rMS-RPBEl gives K2CdGeS4 in I-4 a formation energy of -0.83 eV/atom.
optPBE-vdW predicts that ordered GaAs0.625Sb0.375 in R3m (remark: doubtful: it includes the strain energy of another functional's geometry) has a formation energy of -0.23 eV/atom.
r2SCAN gives CdAgPO4 in I-4 a formation energy of -1.69 eV/atom.
HSE06 gives SnGe3Te4 in P3m1 (remark: doubtful: it includes the strain energy of another functional's geometry) a formation energy of -0.04 eV/atom.
LDA gives Ca2MgNi2 in Immm a formation energy of -0.08 eV/atom.
MS-PBEl gives MgZr3 in P-6m2 a formation energy of 0.05 eV/atom.
AM05 gives LaScCu2O4 in P-3m1 a formation energy of -2.17 eV/atom.
r2SCAN gives CaSb2S3O in Cm a formation energy of -1.10 eV/atom.